{"compound": "Ga2 Rb2 Se1 Te3", "space_group": "C2, #5", "method": "r2SCAN", "Rb-site bond length averaged over the 4 nearest neighbours [angstrom]": 3.589}